DFT results

PBEsol gives the band of the umbrella of CH3 bonded to N (mixed with the antisymmetric deformation of CH3 bonded to Si; 2 modes per cell) at the reacting site after the step SiMe3* → SiMe2* + Me* (earlier: SiMe3(NMe2) dissociates at its bond to NMe2) on adsorbate-free Ir(111) (cell area 1.0 nm²) (remark: not checked against measurements; the product may have lower forms) an IR band intensity per simulation cell (electric field along the surface normal) of 1.4 km/mol.
rev-vdW-DF2 predicts that the band of the symmetric N-H stretch of weakly hydrogen-bonded NH2 bonded to Si (one mode per cell) at the reacting site before the step N-H* + SiMe3(NMe2) → N-SiMe3* + HNMe2 on a-Si₃N₄ with 4.3 NH₂ sites/nm² and 4.3 NH sites/nm² (cell area 1.2 nm²) (remark: one small patch, and a learned potential made the glass) has an average length of the stretching bonds of 1.026 Å.
r2SCAN with HSE06 band edges predicts that a phosphorus-for-tantalum substitution (P_Ta) in ferroelectric lithium tantalate (R3c) has a zero-phonon line (ZPL) for electron capture at q = +2 of 3.54 eV.
r2SCAN on HSE06 geometries predicts that Ga on Mg's site next to interstitial H in MgO (Fm-3m) (charge +1, spin 1/2, about C4v symmetry, nucleus: O with 5 Mg at 2.11 to 2.20 Å and 1 Ga at 2.12 Å, 2.56 Å from the atom with the most spin, mean of 4 alike) (remark: this charge is never the stable one; in a test radical the isotropic part was over 25% off the all-electron value) has a ¹⁷O A_iso of -81.4 MHz and a uniaxial hyperfine constant b of the oxygen-17 nucleus (A∥ = a + 2b) of -12.5 MHz.
PBEsol on r2SCAN geometries predicts that one impact of a neutral 15 eV Ar atom on a-SiO₂ surface with 4.1 Si-CH₃ moieties per nm² (polar angle 0°, aim offset 0.1 Å from the middle of the largest open gap between the top atoms, incoming line 1.83 Å from O (1.7 Å below top) and 1.53 Å from O (2.5 Å below top), 0 K substrate, at the moment the projectile feels the largest force) (remark: not checked against measurements; one trajectory, not a mean; a learned potential made the glass) has a potential energy change ΔE_pot from the resting slab and far-off projectile of 6.78 eV.
ωB97M-V/SMD//B3LYP-D4 gives the aqueous cleavage of the Al-Sb bond of AlCl2(H2O)-SbH2 (a cluster model of AlSb) by HBr (3 further explicit waters, etchant at 1 mol/L, its parts already together, direct path with no adduct) (remark: this method missed its lab check; the change with temperature is unreliable; the metal has fewer neighbors than in many solids, so may react far more easily than its film; the metal may hold too few waters; ωB97M-V's barriers on metals are below measured ones) a ΔG‡(80 °C, largest rise from reactants or any earlier minimum) of 57.8 kJ mol⁻¹ and a log10 of the per-bond transition state theory rate in s⁻¹ at 80 °C with 1 M preformed etchant complex of 4.3.
r2SCAN+rVV10 predicts that a gain peak (mostly the umbrella of CH3 bonded to Si) in the infrared difference spectrum (after less before, reacting groups only, field normal to the surface, 20 cm-1 line width) of the step SiH3CH3(g) → SiH2CH3* + H* (at two bonded surface atoms (bare Ge and bare Ge)) on otherwise H-saturated Ge(110) surface (cell area 1.4 nm²) (remark: not checked against measurements; the product may have lower forms) has an IR intensity gained per cell (single-line equivalent at equal height) of 3.5 km/mol.
r2SCAN on r2SCAN+rVV10 geometries predicts that an O atom (in C9H21O3Ti; bonded to C and Ti) of the adsorbed product of the step Ti(OiPr)4 → Ti(OiPr)3* + OiPr* on clean monoclinic HfO₂(-111) surface (adsorbed at an areal density of 0.76/nm²) (remark: the product may have lower forms) has an initial-state Bader charge of O (no core hole) of -1.12 e, an atoms-in-molecules (AIM) charge on O with the core vacancy present and its charge counted of -0.69 e and a Bader electrons gained by the adsorbate upon core-hole creation (overestimates the charge transfer) of 0.27.
rev-vdW-DF2 gives SiH₃CH₃ on the Si-terminated RhSi(011) surface (MnP type, axes b < a < c) with a precoverage of 8.8 Cl per nm² (surface cell area 1.58 nm²) (remark: a pose with a barely broken bond is lower; an adsorbed state may be short-lived) a net atoms-in-molecules (AIM) charge of the adsorbate of 0.01 e, a ΔΦ_ads of 0.02 eV and a highest harmonic vibrational frequency of the adsorbate of 3025 cm⁻¹.
r2SCAN+rVV10 predicts that one H2O molecule on free-standing graphene with a trivacancy (dissociated and chemisorbed) (remark: bonds of the sheet break open; one such state, which may not be the lowest) has a distance between the center of mass and the sheet midplane of 0.93 Å, a lateral COM distance from the defect centre of 0.34 Å, a Bader charge of the molecule's atoms together of -0.88 e, a minimum O(molecule)–C(membrane) separation of 1.25 Å, a minimum H(molecule)–C(membrane) separation of 1.07 Å and a longest O-H distance between the molecule's formerly bonded atoms of 2.476 Å.
r²SCAN gives an In atom (bonded to 5 O; to 6 O without the defect; 3.79 Å from the defect) at an O vacancy (charge +2; the missing O was bonded to 2 Ga and 2 Zn; nearest metals Ga at 2.0 Å, Zn at 2.4 Å, Ga at 2.8 Å, Zn at 2.9 Å and Zn at 3.3 Å) in amorphous In-Ga-Zn oxide (In:Ga:Zn = 1:4:1) (remark: not checked against measurements; a learned potential made the glass; without the cell's charged background, about 0.2 eV higher per unit of positive charge; with the core hole its sign may differ) an initial-state ΔBE(In 1s) vs. the In mean in the defect-free film of -0.46 eV and a change in the atom's initial-state In 1s binding energy on introducing the defect of -0.03 eV.
PBEsol ΔSCF on r2SCAN geometries predicts that a scandium-for-silicon substitution next to a sulfur-for-carbon substitution (Sc_Si–S_C) in 4H-silicon carbide (P6₃mc) (4H polytype, charge +1, on the C site with 4 Si at 1.89 Å and the Si site with 4 C at 1.88 to 1.89 Å, atom: S with 3 Si at 2.17 Å and 1 Sc at 2.46 Å, part of the defect) (remark: such values missed their lab check, which had only other elements) has a S 2p XPS chemical shift vs. S on the C site (q = +2) of -0.80 eV.